First-principles data

Formula & Case & Theory & Remark & ¹⁷O C_Q [MHz] & EFG asymmetry parameter η \\
\hline
InGaZnO$_4$ in the amorphous phase & O atom (bonded to 2 In, 1 Ga and 1 Zn; 3.92 Å from the defect) at interstitial H (charge +1; as a hydroxyl; nearest metals In at 2.4 Å, Zn at 2.5 Å, Zn at 2.6 Å, In at 2.6 Å and Ga at 2.7 Å) & r²SCAN & such values missed their lab check; a learned potential made the glass & -2.51 & 0.69 \\